{"compound": "bare (111)-oriented iridium surface", "system": "surface Ir atom (bonded to 9 Ir, and to Cl of the adsorbate; 0.1 Å above the adsorbate-free surface's top heavy atom; one of 3 alike) beside intact adsorbed SiHCl3, surface concentration Γ = 0.98 nm⁻²", "method": "r2SCAN ΔSCF on r2SCAN+rVV10 geometries", "remark": "its lab check passed, but had no case like this; partly dissociated, with a bond stretched by over 18%; at best metastable, as a reacted form is lower", "core-level Ir 4f7/2 binding energy (from the Fermi level, calibrated to one measured line) [eV]": 60.60, "core-level Ir 4f7/2 binding-energy shift (relative to the substrate's own line) [eV]": -0.21, "initial-state part of the Ir 4f7/2 shift (relative to the substrate's own line) [eV]": -0.26, "final-state (screening) part of the Ir 4f7/2 shift (relative to the substrate's own line) [eV]": 0.05}